Simulation summary

When a Re-on-Bi substitution (Re_Bi) in rhombohedral Bi2Se3 in R-3m is calculated with r2SCAN+rVV10, the nearest-neighbour distance dNN of Re (neighbour: Se), charge +2 is 2.48 Å, the Re off-site displacement, q = +2 is 0.20 Å, the nearest-neighbour distance dNN of Re (neighbour: Se), charge +1 is 2.56 Å and the Re off-site displacement, q = +1 is 0.25 Å.